We ran PBEsol on HSE06 geometries on a Ga-for-Zr substitution paired with a missing O atom (Ga<sub>Zr</sub>–v<sub>O</sub>) in monoclinic ZrO<sub>2</sub> (space group P2<sub>1</sub>/c, monoclinic) (charge 0, spin 1/2, on the O site with 3 Zr at a mean 2.09 Å, about C1 symmetry, nucleus: Zr with 6 O at 2.04 to 2.28 Å, 3.48 Å from the atom with the most spin) (remark: not checked against measurements; this charge is never the stable one) and found that its quadrupole coupling eQVzz/h of ⁹¹Zr is -53.1 MHz.